Task: estimate the r2SCAN+rVV10 result for the band of the rock of NH2 bonded to Si (3 modes per cell) at the reacting site after the step N-H* + MoO2Cl2 → N-MoO2Cl* + HCl on Si(100)-(2×1), with one NH2 and one H on each dimer, and every NH2 on the same side of the row (1.2 nm² cell) (remark: not checked against measurements; the product may have lower forms).
Answer: infrared intensity (per cell, field normal to the surface) 6.9 km/mol

Task: estimate the PBEsol result for the band of the umbrella of CH3 bonded to Al (one mode per cell) at the reacting site after the step O-SiMe3* + AlMe2(OiPr) → O-AlMe(OiPr)* + SiMe4 (earlier: SiMe3(NMe2) binds at O-H and loses NMe2 as HNMe2) on α-cristobalite SiO2(101) surface with 4.9 single silanol groups per nm² (cell area 1.6 nm²) (remark: not checked against measurements; the product may have lower forms; rough, from few k-points).
Answer: infrared intensity (per cell, summed over both in-plane directions) 19 km/mol